Compound & Space group & Case & Functional & Result \\
\hline
cubic spinel In5CuS8 & - & (310) surface & r2SCAN+rVV10 & E_surf 0.62 J m-2 \\
MgBeTe2 (magnesium beryllium telluride) & #122 & - & an optimally tuned hybrid with spin-orbit coupling & computed bandgap 3.17 eV \\
SrIn12O19 (strontium indium oxide) & #194 & - & DFT (r2SCAN) & mean atomic volume 13.6 Å^3/atom \\
CaTh4As5 (calcium thorium arsenide) & #71 & - & DFT (r2SCAN) & modulus of elasticity in shear 50 GPa; Young's modulus 128 GPa \\
Ba5Ga6O14 & Cmc21 & - & DFT (r2SCAN) & thermal-conductivity-weighted median phonon mean free path at 300 K from r2SCAN BTE calculations 29.1 nm; 4ph scattering rate Γ_4ph normalised by the total rate for heat-carrying modes at 300 K (BTE with r2SCAN force constants) 7.2 % \\
PtGe4 & Ccce & - & DFT (r2SCAN) & E_form -0.04 eV per atom \\
Pd4SnSb3 (palladium tin antimonide) & #44 & - & Meep, on r2SCAN & wire-grid extinction ratio (ER) at λ = 365 nm 21.7 dB; optical transmission through the wire-grid polarizer (WGP) at 365 nm 64 % \\
Cu2SiTe2Se & #36 & - & hybrid DFT (HSE06) & computed lowest direct bandgap 1.20 eV \\
SnGe2As3 & #12 & - & r2SCAN+rVV10 & volumetric mass density 5.38 g/cm^3; decomposition energy ΔE_d (compound minus competing phases) 30 meV/atom; E_coh 3.50 eV per atom \\
alpha-GeSe & Pnma & - & perturbation theory (r2SCAN) & optical dielectric constant (AMSET input) 12.1 \\
MAX-phase AlTi2N & - & - & r2SCAN, harmonic & highest r2SCAN phonon frequency 623 cm-1; lowest cell-doubling phonon frequency (r2SCAN, negative if imaginary) 67 cm-1; upper edge divided by lower edge of the lowest-frequency gap in the r2SCAN phonon spectrum (set to 1 without a gap) 1.35; harmonic vibrational heat capacity per unit volume at 298 K calculated with r2SCAN 2.491 MJ/(m³·K) \\
Ba6BiP3 (barium bismuth phosphide) & #31 & - & r2SCAN+rVV10 & mean atomic volume 40.7 Å^3/atom \\